Computed values

| Compound | Symmetry | System | Method | Result |
|---|---|---|---|---|
| N3TiVZr | P3m1, no. 156 | -4.5% biaxial (11-20) strain at constant perpendicular cell length | LDA | D(E) averaged from about 0.2 eV below to about 0.2 eV above E_F 0.452 states/eV per atom; E_strain 101.2 meV atom⁻¹; mean in-plane stress σ_∥ (positive = tensile) -41.19 GPa |
| CdS2Sn4Te3 | I4/mmm, no. 139 | - | optB88-vdW | D(E) averaged from about 0.2 eV below to about 0.2 eV above E_F 0.260 states/eV per atom |